Computed values

When a neutral Vac_P center in In4N2PSb (No. 1) (supercell size: 32 atoms, reference: pure elements) is calculated with DFT-PBEsol, the defect formation energy is -0.34 eV.

When a neutral Vac_Ni center in NiSi2 (No. 225) (24-site supercell, μ_Si at the Si-rich limit) is calculated with DFT-PBEsol, the defect formation energy is 1.07 eV.

We ran PET-OMAD-S (machine-learned potential) on a neutral Vac_Mo center (site 1 of 4) in Mo4SeTe7 (No. 6) (supercell size: 24 atoms, reference: pure elements) (remark: doubtful: it includes the strain energy of another functional's geometry) and found that its defect formation energy is 2.80 eV.

When a neutral Hf_Co center (6-fold site) in Hf4Co7Ge6 (No. 229) (supercell size: 34 atoms, reference: pure elements) is calculated with DFT (r2SCAN), the defect formation energy is 1.20 eV.

When a neutral Te_Pd center in PdPTe (No. 8) (supercell size: 24 atoms, reference: pure elements) is calculated with SevenNet-0 (machine-learned potential), the defect formation energy is 1.47 eV.

We ran optB88-vdW on a neutral Ni vacancy in Co3NiSi4 (R3) (32-atom cell, from the pure elements) (remark: doubtful: it includes the strain energy of another functional's geometry) and found that its defect formation energy is 0.77 eV.

When a neutral Vac_P center (site 3 of 3) in TaNb3AsP3 (No. 8) (supercell size: 24 atoms, reference: pure elements) is calculated with r2SCAN+SOC (remark: doubtful: it includes the strain energy of another functional's geometry), the defect formation energy is 4.52 eV.

We ran PET-OMAD-S (machine-learned potential) on a neutral Sb interstitial in GeSb2SeTe3 (R3m) (28-atom cell, from the pure elements) and found that its defect formation energy is 1.48 eV.

When a neutral As_i center in In5P2AsSb2 (No. 1) (supercell size: 30 atoms, reference: pure elements) is calculated with DFT-PBE (remark: doubtful: it includes the strain energy of another functional's geometry), the defect formation energy is 2.32 eV.

When a neutral Vac_Ga center in GaAlAsSb (No. 160) (supercell size: 28 atoms, reference: pure elements) is calculated with PW91 (remark: doubtful: it includes the strain energy of another functional's geometry), the defect formation energy is 2.07 eV.

When a neutral Si vacancy (site 3 of 4) in SiGe (P1) (32-atom cell, Ge-rich) is calculated with DFT (r2SCAN) (remark: doubtful: it includes the strain energy of another functional's geometry), the defect formation energy is 2.81 eV.

We ran DFT (LDA) on a neutral Se_Te center in Cd2SeTe (No. 156) (supercell size: 36 atoms, reference: pure elements) and found that its defect formation energy is -0.36 eV.